First-principles data

When Ru$_{3}$ScTa$_{2}$ [P4/mmm] is calculated with OFR2, the average DOS within approximately ±0.2 eV of the Fermi level is 0.696 states/eV per atom.

We ran PBEsol on NSc$_{2}$ [P$\bar{3}$m1] (constrained to the Sc$_{2}$O lattice) and found that its average DOS within approximately ±0.2 eV of the Fermi level is 0.930 states/eV per atom and its average band velocity magnitude at E$_{F}$ is 2.463 10⁵ m/s.

When La$_{2}$ScY [I$\bar{4}$m2] is calculated with HISS (remark: doubtful: the average over energy may be far from the value at the Fermi level itself, and can even change the other way), the average DOS within approximately ±0.2 eV of the Fermi level is 1.561 states/eV per atom.

We ran rVV10 on SnWSSe3 [P3m1] (on the lattice of TiWSSe3) and found that its average DOS within approximately ±0.2 eV of the Fermi level is 0.323 states/eV per atom.